Calculated properties

## Li6CoAs2 (space group P-62m)
GGA-PBEsol results
remark: doubtful
density of states within about 0.2 eV of the Fermi level: 0.519 states/eV per atom

## Co$_3$FeMnPd$_3$ (space group Pmmm), under +1.5% shear between [100] and [001]
optB88-vdW results
calculated band gap: 0.0 eV

## BaSiCO (space group P3m1)
DFT-LDA results
density of states within about 0.2 eV of the Fermi level: 0.816 states/eV per atom
mean Fermi velocity: 2.368 10⁵ m/s

## CN$_7$Ti$_8$ (space group Cmmm)
GFN1-xTB (tight binding) results
volume: 9 Å³ per atom